We ran SevenNet-l3i5 (machine-learned potential) on rhombohedral HfTa₂SiC₄ [No. 160] and found that its formation energy is -0.35 eV atom⁻¹. When trigonal NaLiAgF₆ [No. 163] is calculated with DFT (PBEsol), the formation energy is -1.76 eV atom⁻¹. We ran r²SCAN+rVV10 on monoclinic MgCdHg₄Se₂Te₄ [No. 5] and found that its formation energy is -0.35 eV atom⁻¹. When tetragonal TaMoCo₆ [No. 107] is calculated with SevenNet-0 (machine-learned potential), the formation energy is -0.14 eV atom⁻¹. We ran DFT (LDA) on Ir5CoNi2 [I4/mmm] (remark: doubtful: it includes the strain energy of another functional's geometry) and found that its formation energy is 0.11 eV atom⁻¹. We ran DFT (r2SCAN) on orthorhombic RuNi₅Si₆ [No. 25] and found that its formation energy is -0.44 eV atom⁻¹. We ran DFT (PBEsol) on CaAuAs [P-6m2] and found that its formation energy is -0.84 eV atom⁻¹. When orthorhombic Co₄PtNiAl₂ [No. 65] is calculated with DFT (LDA) (remark: doubtful: it includes the strain energy of another functional's geometry), the formation energy is -0.32 eV atom⁻¹.